DFT results

## amorphous Si3N4 with 4.3 NH2 and 4.3 NH per nm², reaction N-H* + MoCl5 → N-MoCl4* + HCl at a full inhibitor layer of acetylacetone (enol) (bound by Hacac + NH2* → C5H7O2* + NH3; 3.4 per nm²), less one molecule per cell,, 1.16 nm² cell
optB88-vdW//r2SCAN+rVV10 results
remark: not checked against measurements; from a constrained structure, not a true saddle; its edge-sharing tetrahedra may be unusually reactive; one patch of a glass that a learned potential made; the slab has a lower form; the true top may be higher
transition-state energy (relative to the separated reactants): 0.08 eV
activation barrier (from the adsorbed state): 1.68 eV
shift of the transition-state energy by the inhibitor (inhibited less uninhibited surface, each at its best site): 1.10 eV

## Sc–N bond cleavage in Sc(OH)2(H2O)-NHSc(OH)2(H2O) (a cluster model of ScN) by HCl in aqueous solution, 3 additional explicit water molecules, 1 M preassociated etchant, incoming ligand binds to the metal first
ωB97M-V/C-PCM//B3LYP-D4 results
remark: this method missed its lab check; the change with temperature is unreliable; the metal has fewer neighbors than in many solids, so may react far more easily than its film; the metal may hold too few waters; ωB97M-V's barriers on metals are below measured ones; forms with a further bridge, which can be much lower, were left out
log10 of the Eyring rate per bond in s⁻¹ (80 °C, 1 mol/L of preassociated etchant): 2.1

## a-InGaZnO4 obtained at a quenching rate of 270 K ps⁻¹, O atom (bonded to 3 In and 1 Ga; 3.09 Å from the defect) at interstitial H (charge -1; as a hydroxyl; nearest metals In at 2.5 Å, In at 2.5 Å, In at 2.8 Å, Zn at 2.8 Å and In at 3.0 Å)
LAK on r2SCAN geometries results
remark: such values missed their lab check; a learned potential made the glass; metals trap two of the electrons, and in HSE06 such forms are almost never as stable as charge +1
quadrupole coupling C_Q of ¹⁷O: -3.03 MHz

## monoclinic HfO2 [P21/c], In on Hf's site next to a vacancy of O, on the O site with 3 Hf neighbours at a mean 2.08 Å, net spin 1 μB at charge +2 and 0 μB at charge +1
DD-r2SCAN results
remark: from an extrapolated curve; such values missed their lab check
relaxation energy (charge +2, from the geometry of charge +1): 1.18 eV
Huang Rhys factor (charge +2, from the geometry of charge +1): 36

## five-coordinate site of ScF3(100), reaction Sc(acac)3* → Sc vacancy + Sc(acac)3(g) at a top Sc atom (originally bonded to 5 F), simulation cell with a 1.62 nm² cross-section parallel to the surface
rev-vdW-DF2//r2SCAN+rVV10 results
remark: not checked against measurements; a state may be metastable; includes a rearrangement of the surface; the vacancy's form may be peculiar to r2SCAN+rVV10
desorption energy of the etch product: 2.44 eV

## cubic TiN (titanium(III) nitride) [Fm-3m], solute Ru atoms, chemical potentials bounded by the elemental phases or spontaneous vacancy formation, competing compounds not considered
optB86b-vdW on r2SCAN geometries results
remark: not checked against measurements
equilibrium activation energy of diffusion as an interstitial, from its most stable site (Ti-rich): 6.10 eV
equilibrium activation energy of diffusion as an interstitial, from its most stable site (N-rich): 8.61 eV

## gas-phase reaction MnBr(CO)5 → Mn(CO)5 + Br
ωB97M(2)//PBE0-D3(BJ) results
bond dissociation enthalpy at 298 K: 266.0 kJ/mol

## MeOH adsorbed on bare bixbyite Y2O3(111), coverage 0.52 per nm², intact
r2SCAN+rVV10 results
remark: at best metastable, as a reacted form is lower in r2SCAN+rVV10
adsorption energy (negative if bound): -1.13 eV

## Ti-doped polar orthorhombic HfO2 (Pca2₁) with Ti on 6.25% of cation sites, (111) epitaxial film, -2% biaxial strain, alloy modeled by one Hf30Ti2O64 SQS
DFT-PBEsol results
remark: not checked against measurements
computed band gap (counting any defect levels): 3.05 eV

## alpha-beryllium monoxide, H_O, defects of charge +1 at 1 × 10²⁰ cm⁻³, no scattering by free electrons or holes
PBEsol (partly with r2SCAN force constants) + T-matrix and Boltzmann transport results
remark: the same calculation in r2SCAN missed its lab check on dopants that give free carriers; the defect's scattering is probably a little low
lattice thermal conductivity at 300 K (perpendicular to c): 204 W/(m K)
lattice thermal conductivity at 300 K (along c): 206 W/(m K)

## gaseous CoCp(PH3), name: (cyclopentadienyl)(phosphine)cobalt
B2GP-PLYP-D3(BJ)//ωB97X-D3(BJ) results
remark: not checked against measurements; spin-contaminated; an electronic state is unsure
adiabatic electron affinity: -0.49 eV
anion vertical detachment energy: -0.16 eV

## Th3P4-type La3Se4, r2SCAN-relaxed structure
LAK results
remark: without dispersion, so weakly bound layers or chains may lie too far apart
ballistic conductance per area (across the (001) plane): 0.280 ×10¹⁵ S/m²
ballistic conductance per area (across the (110) plane): 0.286 ×10¹⁵ S/m²
ballistic conductance per area (across the (111) plane): 0.300 ×10¹⁵ S/m²